DFT results

Crystal, Symmetry, System, Functional, Remark, Result
cubic NiSi2, No. 225, "V_Si–N complex, N with 3 Si and 1 Ni neighbors", r²SCAN, not checked against measurements, "binding energy E_b between the vacancy and the N interstitial (zero-point vibrations omitted, positive if binding is favourable) 0.21 eV; interstitial N–vacancy binding energy including zero-point energy (positive = attractive) 0.21 eV"
hexagonal TiB2, No. 191, "V_Ti–N complex, N in 2-fold B coordination", r2SCAN+rVV10 on rescaled r2SCAN geometries, not checked against measurements, "binding energy E_b between the vacancy and the N interstitial (zero-point vibrations omitted, positive if binding is favourable) 1.92 eV; trapping energy of interstitial nitrogen at the vacancy (positive if trapping is favourable, including r2SCAN zero-point energy) 1.95 eV"
tetragonal NbAl3, No. 139, "V_Nb–N complex, N in 5-fold Al coordination", RPBE on rescaled r2SCAN geometries, not checked against measurements, "binding energy E_b between the vacancy and the N interstitial (zero-point vibrations omitted, positive if binding is favourable) 1.24 eV; trapping energy of interstitial nitrogen at the vacancy (positive if trapping is favourable, including r2SCAN zero-point energy) 1.25 eV"
CoSi, P213, "N trapped at a vacancy of Co, N next to 3 Si and 1 Co", PBEsol on rescaled r2SCAN geometries, not checked against measurements, "binding energy E_b between the vacancy and the N interstitial (zero-point vibrations omitted, positive if binding is favourable) 0.83 eV; trapping energy of interstitial nitrogen at the vacancy (positive if trapping is favourable, including r2SCAN zero-point energy) 0.85 eV"
Ta2C, P-3m1, "N trapped at a vacancy of C, N next to 6 Ta", r²SCAN, not checked against measurements, "binding energy E_b between the vacancy and the N interstitial (zero-point vibrations omitted, positive if binding is favourable) 3.20 eV; interstitial N–vacancy binding energy including zero-point energy (positive = attractive) 3.21 eV"